First-principles data

Compound, Symmetry, System, Functional, Remark, Result
Zn2MnTe3, Cc, "(33-1) surface, ending in Zn2MnTe3 over Zn2MnTe3, from the bulk band edges", r2SCAN+rVV10, -, E_vac − E_VBM 5.54 eV
6H-Ba₃InRu₂O₉, -, "In–Ru antisite pair, charge: 0", DFT (r2SCAN), -, formation energy of a close antisite pair 0.99 eV
altaite (PbTe), -, "Tl on the Pb site, in the growth limit that most favours this defect", r2SCAN+rVV10 with HSE06 band edges, further charges may be stable, "formation energy (charge +1, Fermi level at VBM) 0.55 eV; formation energy (charge 0, Fermi level at VBM) 0.36 eV; formation energy (charge -1, Fermi level at VBM) 0.40 eV"
(2 0 1̄)-oriented ordered CuAlTe₀.₅S₁.₅ surface, #5, "outermost layer Cu, subsurface S, from the bulk band edges", hybrid DFT (HSE06), -, E_vac − E_VBM 5.95 eV
ordered SiSe₀.₅S₁.₅, #8, Al on the Si site, r2SCAN+rVV10 with HSE06 band edges, further charges may be stable, "E_ZPL (electron capture, initial charge 0) 2.25 eV; reorganisation energy λ for electron capture by a centre of charge 0 0.34 eV; ⟨ħω⟩ (e⁻ capture, initial q = 0) 50 meV; S (Huang–Rhys, lower bound) for e⁻ capture at q = 0 6.8; classical CC-diagram barrier to nonradiative electron trapping by a defect of charge 0 2.71 eV; photoluminescence peak energy for radiative recombination of a conduction-band electron with the defect in charge state 0 1.91 eV"
AgIn0.75As0.25Se2, R-3m, random alloy, DFT (r2SCAN), -, mean nearest-neighbour In–Se distance 2.79 Å; mean nearest-neighbour As–Se distance 2.76 Å
(1 1 1)-oriented B2 TiCo surface, -, "outermost layer Co, subsurface Ti", DFT (r2SCAN), -, work function 4.34 eV
zinc-blende Si₀.₅Ge₀.₅, -, "F at an interstitial site paired with F at an interstitial site, ordered alloy phase", hybrid DFT (HSE06), F_i–F_i(0) can rearrange into a lower defect; at or just beyond a band edge in HSE06, E(-2/0) - E_VBM 1.09 eV; E_CBM - E(-2/0) 0.00 eV